Computed values

Calculations on rutile chromium(IV) oxide (-2.4% biaxial strain in the (110) plane) with GGA-PBEsol yield a D(E) averaged from about 0.2 eV below to about 0.2 eV above E$_F$ of 0.283 states/eV per atom, a spin polarisation of the electronic states near the Fermi level of 99.84 %, a largest local spin magnetic moment μ$_{spin}$ of 1.989 Bohr magnetons and a mean in-plane stress σ$_∥$ (positive = tensile) of -17.51 GPa.
Calculations on ReSSe in R3m with PBE+D3(BJ) yield a ρ of 9.240 g cm⁻³, a mean nearest-neighbour (NN) spacing of 2.435 Å, a lattice constant a of 3.130 Å, a length of lattice vector c of 18.89 Å and a mean bond length between the Re site and its 6 nearest neighbours of 2.471 Å.
Calculations on TlCrTe2 in P4/mmm with GGA-PBEsol yield a magnetic moment of 1.0 μ_B/atom.
Calculations on 1T-platinum(IV) selenide in P-3m1 (+2% biaxial strain in the (0001) plane, other dimensions held) with LDA yield a D(E) averaged from about 0.2 eV below to about 0.2 eV above E$_F$ of 0.269 states/eV per atom.
With GGA-PBE, we obtain for EuZnS2 in R-3m a calculated band gap E$_g$ of 0.0 eV.
With GGA-PBEsol, we obtain for Li$_3$Ag$_3$I$_5$Br in P3m1 a ρ of 5.715 g cm⁻³, a mean nearest-neighbour (NN) spacing of 2.940 Å, a lattice constant a of 4.188 Å, a length of lattice vector c of 20.26 Å and a mean bond length between the I site and its 6 nearest neighbours of 2.962 Å.
Calculations on WCuAl$_{10}$ in R-3 with GGA-PBEsol yield a calculated band gap E$_g$ of 0.0 eV.
Calculations on AuCuBrI in P3m1 with PBE+D3 yield a calculated band gap E$_g$ of 0.0 eV.